Q: What does r²SCAN give for vanadium diphosphide (VP2) [C2/m, No. 12]?
A: The average nearest-neighbor distance at the 8-coordinate V site is 2.455 Å.

Task: estimate the r²SCAN result for Nb6V [C2/m].
Answer: average nearest-neighbor distance at the 8-coordinate V site 2.779 Å